* La5Zn4Ga (P4/mmm): r²SCAN C11 72.5 GPa, C12 37.9 GPa, C13 38.2 GPa, C33 73.6 GPa, C44 34.0 GPa, C66 37.2 GPa
* Sr2GdBiO6 (P21/c): r²SCAN electron band mass 0.63 m0
* tetragonal Cd2AsBr (I-42d): r2SCAN+rVV10 electron DOS effective mass 0.11 m0, electron effective density of states (Nc) at 300 K 9.3e+17 cm^-3, energy separation between the two lowest conduction bands 2.07 eV, hole effective mass 1.1 m0, hole density-of-states effective mass 3.3 m0, NV (300 K) 1.5e+20 cm^-3
* tetragonal RbBr2F11 (I4/mcm): r2SCAN shifted to the HSE06 gap ordinary-ray index of refraction at a wavelength of 589 nm 1.67, refractive index nc at 589 nm 1.61
* monoclinic Li3Gd(BO3)2 (P2_1/c): r²SCAN largest magnetic moment from the spin density integrated over an atomic sphere 6.87 μB, energy difference E_non-AM − EAM between the most stable non-altermagnetic and altermagnetic orders -0.2 meV per magnetic atom
* monoclinic NaIn2MoF8 (C2/m): r2SCAN+U electron DOS effective mass 2.9 m0, electron effective density of states (Nc) at 300 K 1.3e+20 cm^-3, energy separation to the next conduction band of the same spin 1.37 eV, energy of the opposite-spin conduction band minimum above the CBM 0.03 eV, hole effective mass 3.9 m0, hole density-of-states effective mass 3.6 m0
* monoclinic ScZr5C6 (C2/m): r²SCAN reflectivity for light of wavelength 450 nm 37 %, reflectivity for light of wavelength 550 nm 44 %, reflectivity for light of wavelength 633 nm 48 %, reflectivity for light of wavelength 650 nm 49 %
* orthorhombic VWCoIr (Pmmm): r²SCAN Fermi-level density of states g(EF) in the presence of SOC 0.75 per eV per atom, atomisation energy per atom including spin-orbit effects 6.00 eV/atom
* triclinic C12H16ClN5O2S (P-1): HSE calculated direct band gap 3.64 eV, calculated band gap including spin-orbit coupling 3.62 eV
* monoclinic NbNi2TeSe2 (P2_1/m): r2SCAN+rVV10 unscreened Drude plasma energy 1.92 eV, smallest principal value of unscreened ħω_p 1.20 eV, lowest bulk plasmon energy 19.08 eV, solar energy absorption of an opaque layer 59 %, fraction of daylight transmitted by a 10-nm-thick film 32 %, bandwidth of hyperbolic dispersion 0.00 eV
* rhombohedral La3Ni2Pt7 (R-3m): r²SCAN B0 162 GPa
* Cs2SnAs2S6 (P-3m1): r2SCAN+rVV10 mean atomic volume 28 Å^3/atom